DFT results

We ran r2SCAN meta-GGA on Se on P's site at the P core of the 30° Shockley partial in InP (F-43m) (Burgers vector 1/6⟨112⟩, line along ⟨110⟩, glide plane (111), core structure: glide set, with its core atoms paired along the line, one defect per 16.7 Å of line) and found that its distance from Se to its nearest atom (in the bulk, charge +1) is 2.73 Å and its Löwdin charge of Se (in the bulk, charge +1) is -0.18 e.